Relaxed structures from a DFT study of a proton bound to O at the head-to-tail 90° domain wall on (011) in polar orthorhombic (Pca21) Hf0.5Zr0.5O2

They can include metastable forms and reference structures, such as a clean host or a free molecule. Learned potentials proposed many of the starting structures, and made any amorphous part.

The defect with the wall at one place (HHf44O176Zr44, charge +1), relaxed in r2SCAN+rVV10:
265
Lattice="7.1427 5.2514 0 0 10.5027 0 3.5713 -0.0123 39.4817" pbc="T T T"
O 1.461 3.409 0.302
O 1.461 8.66 0.302
O 4.933 3.732 0.778
O 1.51 6.107 0.787
O 4.932 8.983 0.778
O 1.511 11.358 0.787
Zr 3.21 2.509 0.921
Zr 3.21 7.761 0.921
Zr 6.749 7.947 0.862
Zr 6.75 13.198 0.862
O 5.073 6.359 0.985
O 5.073 11.61 0.985
O 6.831 9.694 2.186
O 6.831 14.945 2.186
O 2.993 4.115 2.494
O 2.993 9.366 2.494
Hf 4.886 5.064 2.619
O 7.17 7.092 2.64
Hf 4.886 10.316 2.62
O 7.169 12.343 2.64
O 3.196 6.709 2.728
O 3.196 11.96 2.728
Hf 1.354 5.419 2.759
Hf 1.354 10.671 2.759
O 4.982 8.589 3.884
O 4.982 13.84 3.884
Zr 3.034 2.774 4.417
O 1.189 3.816 4.359
O 5.409 5.957 4.366
Zr 3.034 8.026 4.417
O 1.188 9.068 4.36
O 5.409 11.208 4.367
O 1.448 1.186 4.619
O 1.448 6.437 4.619
Zr 6.689 7.715 4.565
Zr 6.688 12.965 4.565
O 3.204 4.525 5.69
O 3.204 9.776 5.691
O 3.695 7.162 6.148
O 6.503 9.299 6.147
O 3.695 12.413 6.148
O 6.503 14.549 6.147
Hf 1.226 5.073 6.206
Hf 1.225 10.323 6.205
Hf 4.902 5.408 6.335
Hf 4.902 10.659 6.338
O 6.774 6.646 6.406
O 6.774 11.898 6.407
O 1.403 3.326 7.436
O 1.402 8.577 7.438
O 4.712 3.837 7.945
O 1.881 5.938 7.932
O 4.713 9.089 7.945
O 1.881 11.188 7.931
Zr 6.565 8.03 8.007
Zr 6.564 13.28 8.007
Zr 3.102 2.453 8.117
Zr 3.103 7.707 8.117
O 4.983 6.447 8.205
O 4.982 11.697 8.206
O 6.757 4.535 9.26
O 6.759 9.785 9.263
O 2.908 4.032 9.73
O 7.272 7.164 9.724
O 2.912 9.286 9.73
O 7.265 12.412 9.725
Hf 4.763 5.075 9.775
Hf 4.767 10.328 9.785
Hf 1.32 5.406 9.908
Hf 1.321 10.655 9.905
O 3.184 6.642 9.986
O 3.185 11.895 9.987
O 4.96 3.331 11.018
O 4.962 8.575 11.014
O 1.128 3.839 11.526
O 5.434 5.942 11.501
O 1.129 9.082 11.517
O 5.434 11.188 11.512
Zr 2.975 2.769 11.579
Zr 2.977 8.02 11.58
Zr 6.665 7.712 11.688
Zr 6.657 12.951 11.691
O 1.397 1.187 11.782
O 1.396 6.441 11.784
O 3.169 4.522 12.858
O 3.174 9.768 12.855
O 3.683 1.899 13.298
O 6.481 4.03 13.306
O 3.665 7.153 13.31
O 6.471 9.295 13.311
Hf 8.323 15.568 13.346
Hf 8.325 10.333 13.364
Hf 4.884 5.397 13.452
Hf 4.876 10.645 13.492
O 6.732 6.646 13.555
O 6.737 11.891 13.564
O 1.351 3.333 14.586
O 1.375 8.576 14.616
O 1.817 0.683 15.068
O 4.725 3.798 15.082
O 1.807 5.951 15.117
O 4.729 9.062 15.125
Zr 6.544 7.992 15.157
Zr 6.555 13.232 15.167
Zr 3.051 2.443 15.253
O 4.947 6.409 15.34
Zr 3.079 7.7 15.283
O 4.955 11.654 15.379
O 6.72 4.441 16.566
O 6.717 9.675 16.702
O 2.878 4.005 16.767
Hf 4.667 5.015 16.843
O 7.247 7.133 16.849
O 2.91 9.26 16.861
O 7.19 12.341 16.892
Hf 4.709 10.321 16.983
O 3.086 1.385 17.099
Hf 8.439 5.384 17.053
Hf 8.454 10.622 17.108
O 3.172 6.596 17.185
O 4.896 3.405 18.219
O 4.892 8.601 18.29
O 5.387 5.996 18.586
O 8.587 9.01 18.746
O 5.003 11.365 18.716
O 8.467 14.278 18.718
Zr 3.132 2.534 18.837
Zr 3.014 7.911 18.825
Zr 6.759 7.948 18.802
Zr 6.695 13.118 18.822
H 6.105 5.373 18.885
O 8.422 6.372 18.927
O 8.43 11.644 18.96
O 6.622 4.448 20.121
O 6.685 9.686 20.154
O 3.385 4.175 20.425
O 3.323 9.454 20.389
O 3.202 1.511 20.649
Hf 8.576 5.117 20.588
O 3.319 6.775 20.566
O 6.355 7.079 20.613
Hf 8.608 10.32 20.58
O 6.351 12.337 20.628
Hf 5.007 10.682 20.719
Hf 4.979 5.443 20.853
O 8.54 8.597 21.826
O 8.517 13.85 21.778
O 5.194 3.854 22.308
O 8.102 5.979 22.332
O 5.16 9.082 22.276
O 8.172 11.253 22.312
Zr 3.334 2.789 22.39
Zr 3.305 8.053 22.374
Zr 6.821 7.744 22.535
O 4.903 6.474 22.627
O 4.927 11.713 22.577
Zr 6.832 12.971 22.551
O 3.179 4.551 23.625
O 3.155 9.802 23.603
O 2.678 1.929 24.098
O 7.029 4.056 24.088
O 2.664 7.198 24.097
O 7.015 9.325 24.068
Hf 5.155 5.081 24.213
Hf 5.137 10.337 24.173
Hf 8.614 5.432 24.325
Hf 8.626 10.679 24.316
O 6.753 6.658 24.368
O 6.754 11.9 24.363
O 4.976 3.325 25.365
O 4.969 8.583 25.354
O 4.477 5.954 25.889
O 8.815 9.115 25.878
O 4.478 11.2 25.875
O 8.819 14.371 25.888
Zr 6.953 8.057 25.98
Zr 6.962 13.3 25.985
Zr 3.274 2.471 26.101
Zr 3.275 7.728 26.101
O 8.545 6.481 26.171
O 8.549 11.728 26.166
O 6.757 4.572 27.169
O 6.759 9.824 27.173
O 3.48 4.046 27.666
O 6.237 7.19 27.667
O 3.48 9.298 27.668
O 6.239 12.439 27.669
Hf 8.757 5.093 27.756
Hf 8.758 10.343 27.754
O 3.203 1.398 27.95
Hf 5.059 5.427 27.893
Hf 5.059 10.677 27.886
O 3.201 6.65 27.953
O 8.557 8.579 28.922
O 8.555 13.831 28.922
O 5.27 3.867 29.457
O 8.066 5.95 29.452
O 5.269 9.119 29.457
O 8.067 11.2 29.452
Zr 3.409 2.798 29.551
Zr 3.408 8.05 29.551
O 4.994 6.477 29.745
Zr 6.866 7.722 29.67
O 4.993 11.727 29.743
Zr 6.866 12.971 29.67
O 3.207 4.566 30.75
O 3.206 9.818 30.75
O 7.068 4.044 31.244
O 9.828 7.186 31.241
O 7.068 9.296 31.243
O 9.828 12.438 31.242
Hf 5.207 5.093 31.325
Hf 5.206 10.344 31.324
Hf 8.65 5.423 31.456
O 6.793 6.649 31.523
Hf 8.65 10.674 31.456
O 6.793 11.9 31.523
O 5.009 3.333 32.509
O 5.008 8.585 32.509
O 4.524 5.95 33.026
O 8.848 9.11 33.031
O 4.524 11.201 33.025
O 8.848 14.362 33.031
Zr 6.998 8.041 33.122
Zr 6.998 13.292 33.122
Zr 3.314 2.473 33.239
Zr 3.314 7.725 33.239
O 8.583 6.469 33.316
O 8.583 11.72 33.316
O 6.803 4.534 34.381
O 6.803 9.786 34.381
O 3.497 4.05 34.813
O 6.289 7.165 34.815
O 3.497 9.301 34.813
O 6.289 12.416 34.815
Hf 8.799 5.098 34.899
Hf 8.799 10.349 34.898
Hf 5.089 5.407 35.032
Hf 5.089 10.658 35.031
O 3.255 1.408 35.088
O 3.255 6.659 35.088
O 8.623 8.616 36.141
O 8.623 13.867 36.141
O 5.214 3.824 36.614
O 8.199 5.995 36.599
O 5.214 9.075 36.615
O 8.199 11.246 36.599
Zr 3.423 2.747 36.718
Zr 3.423 7.998 36.718
Zr 6.894 7.755 36.794
Zr 6.894 13.006 36.794
O 5.029 6.424 36.893
O 5.029 11.676 36.893
O 10.378 9.679 38.182
O 10.378 14.931 38.182
O 7.027 4.098 38.297
O 7.027 9.35 38.297
O 9.97 7.075 38.43
O 9.97 12.326 38.43
Hf 5.246 5.098 38.509
Hf 5.246 10.349 38.508
Hf 8.641 5.384 38.609
O 6.902 6.709 38.601
Hf 8.641 10.635 38.609
O 6.902 11.961 38.601

The defect with the wall at one place (HHf44O176Zr44, charge +1), relaxed in r2SCAN+rVV10:
265
Lattice="7.1427 5.2514 0 0 10.5027 0 3.5713 -0.0123 39.4817" pbc="T T T"
O 1.449 3.404 0.307
O 1.449 8.655 0.307
O 4.917 3.735 0.782
O 1.511 6.101 0.794
O 4.917 8.986 0.782
O 1.51 11.352 0.794
Zr 3.196 2.505 0.928
Zr 3.196 7.756 0.928
Zr 6.734 7.952 0.865
Zr 6.734 13.204 0.866
O 5.061 6.361 0.992
O 5.061 11.613 0.992
O 6.819 9.699 2.187
O 6.819 14.951 2.186
O 2.98 4.112 2.499
O 2.98 9.363 2.499
Hf 4.872 5.065 2.624
O 7.166 7.098 2.64
Hf 4.872 10.317 2.624
O 7.166 12.35 2.641
O 3.188 6.705 2.736
O 3.189 11.957 2.736
Hf 1.343 5.42 2.764
Hf 1.343 10.671 2.764
O 4.973 8.589 3.883
O 4.973 13.84 3.883
Zr 3.023 2.778 4.418
O 1.178 3.821 4.361
O 5.407 5.957 4.367
Zr 3.023 8.029 4.418
O 1.177 9.073 4.361
O 5.406 11.208 4.367
O 1.439 1.191 4.621
O 1.439 6.443 4.621
Zr 6.679 7.717 4.565
Zr 6.679 12.968 4.566
O 3.197 4.531 5.686
O 3.197 9.782 5.687
O 3.692 7.167 6.147
O 6.494 9.301 6.147
O 3.692 12.418 6.146
O 6.494 14.552 6.146
Hf 1.217 5.077 6.206
Hf 1.216 10.327 6.205
Hf 4.895 5.412 6.335
Hf 4.894 10.663 6.337
O 6.768 6.649 6.407
O 6.767 11.9 6.407
O 1.397 3.328 7.43
O 1.397 8.579 7.432
O 4.705 3.844 7.942
O 1.88 5.941 7.929
O 4.705 9.096 7.944
O 1.881 11.192 7.927
Zr 6.557 8.036 8.004
Zr 6.558 13.286 8.005
Zr 3.095 2.457 8.114
Zr 3.097 7.71 8.114
O 4.978 6.453 8.203
O 4.978 11.704 8.204
O 6.754 4.545 9.249
O 6.755 9.795 9.253
O 2.901 4.036 9.723
O 7.274 7.175 9.718
O 2.903 9.291 9.725
O 7.268 12.423 9.721
Hf 4.757 5.078 9.77
Hf 4.761 10.333 9.779
Hf 1.317 5.413 9.904
Hf 1.315 10.665 9.901
O 3.181 6.647 9.984
O 3.183 11.899 9.984
O 4.96 3.33 11.003
O 4.959 8.58 11.001
O 1.12 3.849 11.517
O 5.445 5.946 11.489
O 1.117 9.098 11.516
O 5.44 11.193 11.505
Zr 2.971 2.779 11.572
Zr 2.968 8.035 11.569
Zr 6.663 7.717 11.682
Zr 6.656 12.956 11.687
O 1.397 1.199 11.777
O 1.393 6.452 11.78
O 3.172 4.547 12.811
O 3.171 9.791 12.83
O 3.686 1.915 13.294
O 6.464 4.035 13.3
O 3.679 7.174 13.289
O 6.465 9.293 13.302
Hf 8.316 15.579 13.342
Hf 4.877 5.418 13.434
Hf 8.323 10.333 13.351
Hf 4.877 10.659 13.478
O 6.744 6.649 13.55
O 6.744 11.897 13.566
O 1.376 3.319 14.555
O 1.378 8.573 14.579
O 1.851 0.678 15.076
O 4.666 3.834 15.068
O 1.869 5.935 15.087
Zr 6.541 8.023 15.147
O 4.688 9.085 15.1
Zr 6.539 13.279 15.149
Zr 3.056 2.424 15.255
O 4.949 6.443 15.323
Zr 3.078 7.708 15.261
O 4.953 11.69 15.362
O 6.716 4.548 16.399
O 6.734 9.777 16.433
O 2.85 4.003 16.837
Hf 4.662 5.034 16.802
O 7.255 7.18 16.87
O 2.885 9.275 16.882
Hf 4.737 10.321 16.934
O 7.248 12.415 16.865
O 3.153 1.379 17.144
Hf 8.436 5.414 17.052
Hf 8.433 10.669 17.058
O 3.192 6.614 17.162
O 4.938 3.348 18.123
O 4.935 8.537 18.177
O 5.487 5.871 18.608
Zr 2.979 2.771 18.741
Zr 2.931 8.04 18.747
O 8.29 9.115 18.672
O 5.399 11.194 18.651
O 8.226 14.362 18.652
H 6.125 5.156 18.782
Zr 6.629 12.945 18.845
O 8.491 6.463 18.937
Zr 6.691 7.815 18.856
O 8.505 11.717 18.931
O 3.165 4.526 20.038
O 3.138 9.772 20.036
O 3.643 1.902 20.448
O 6.431 4.114 20.384
O 3.653 7.139 20.436
O 6.486 9.349 20.431
Hf 8.307 5.118 20.54
Hf 8.323 10.378 20.543
O 6.636 6.698 20.681
Hf 4.865 10.659 20.667
O 6.685 11.943 20.708
Hf 4.823 5.411 20.784
O 8.474 8.638 21.771
O 8.452 13.885 21.759
O 4.764 3.827 22.25
O 8.834 6.047 22.232
O 4.77 9.067 22.224
O 8.876 11.29 22.236
Zr 3.059 2.522 22.433
Zr 3.059 7.795 22.434
Zr 6.558 8.005 22.36
Zr 6.548 13.245 22.371
O 4.916 11.679 22.521
O 4.91 6.441 22.568
O 6.726 4.439 23.826
O 2.928 9.422 23.846
O 6.732 9.694 23.816
O 2.935 4.159 23.876
O 7.101 7.081 24.085
O 7.099 12.329 24.08
O 3.031 1.506 24.229
Hf 4.719 5.104 24.184
O 3.021 6.772 24.238
Hf 4.721 10.36 24.15
Hf 8.458 5.416 24.268
Hf 8.467 10.663 24.268
O 4.925 3.385 25.402
O 4.919 8.641 25.388
O 4.798 6.086 25.929
O 8.625 9.008 25.871
O 4.799 11.33 25.916
O 8.631 14.261 25.865
Zr 6.797 7.985 25.989
Zr 6.804 13.235 25.993
Zr 3.19 2.483 26.081
O 8.465 6.387 26.121
Zr 3.193 7.736 26.087
O 8.461 11.638 26.123
O 6.71 4.479 27.263
O 6.708 9.729 27.266
O 3.414 4.094 27.609
O 3.413 9.346 27.611
O 6.326 7.122 27.743
O 6.325 12.374 27.743
Hf 8.665 5.067 27.752
Hf 8.665 10.316 27.752
O 3.186 1.43 27.88
Hf 5.04 5.419 27.911
O 3.186 6.679 27.884
Hf 5.039 10.673 27.902
O 8.55 8.58 28.971
O 8.549 13.831 28.968
O 5.218 3.833 29.466
O 8.098 5.951 29.475
O 5.217 9.084 29.465
O 8.096 11.201 29.475
Zr 3.364 2.785 29.555
Zr 3.364 8.037 29.556
Zr 6.847 7.717 29.695
O 4.955 11.708 29.747
Zr 6.848 12.967 29.696
O 4.956 6.457 29.75
O 3.189 4.544 30.778
O 3.188 9.795 30.778
O 7.04 4.046 31.252
Hf 5.174 5.08 31.338
O 9.829 7.171 31.256
O 7.04 9.298 31.252
Hf 5.174 10.332 31.335
O 9.828 12.423 31.256
Hf 8.634 5.413 31.47
O 6.773 6.643 31.53
Hf 8.634 10.664 31.469
O 6.772 11.893 31.53
O 4.995 3.328 32.533
O 4.994 8.579 32.532
O 4.511 5.944 33.038
O 8.827 9.098 33.041
O 4.511 11.195 33.038
O 8.826 14.35 33.042
Zr 6.977 8.034 33.135
Zr 6.977 13.284 33.135
Zr 3.297 2.467 33.251
O 8.566 6.46 33.325
Zr 3.297 7.719 33.251
O 8.566 11.711 33.325
O 6.788 4.525 34.398
O 6.788 9.776 34.398
O 3.479 4.045 34.822
O 6.277 7.156 34.827
O 3.479 9.297 34.823
O 6.277 12.407 34.827
Hf 8.782 5.092 34.91
Hf 8.782 10.343 34.91
Hf 5.073 5.399 35.042
Hf 5.073 10.651 35.042
O 3.24 1.403 35.097
O 3.24 6.655 35.097
O 8.609 8.611 36.153
O 8.609 13.863 36.153
O 5.197 3.817 36.623
O 8.19 5.992 36.608
O 5.197 9.068 36.623
O 8.19 11.244 36.608
Zr 3.407 2.74 36.728
Zr 3.407 7.992 36.728
Zr 6.88 7.751 36.802
Zr 6.879 13.003 36.802
O 5.015 6.418 36.901
O 5.015 11.669 36.901
O 10.363 9.673 38.194
O 10.364 14.924 38.194
O 7.013 4.097 38.3
O 7.014 9.348 38.3
O 9.96 7.068 38.44
O 9.96 12.32 38.44
Hf 5.232 5.093 38.516
Hf 5.232 10.344 38.516
Hf 8.628 5.381 38.618
O 6.891 6.708 38.607
Hf 8.628 10.633 38.618
O 6.891 11.96 38.607
